Simulation summary

r2SCAN with spin–orbit coupling predicts that MgHgSn₂As₄ in I4̄, #82 has an electronic band gap at the r2SCAN+SOC level of 0.10 eV. r2SCAN with spin–orbit coupling predicts that Cs₅Nb₂S₄Cl₉ in Immm, #71 has an electronic band gap at the r2SCAN+SOC level of 1.88 eV. r2SCAN with spin–orbit coupling predicts that C5H6N4O in P21/c has an electronic band gap at the r2SCAN+SOC level of 2.55 eV. r2SCAN with spin–orbit coupling predicts that SeBrCl₃ in Cc, #9 has an electronic band gap at the r2SCAN+SOC level of 2.56 eV.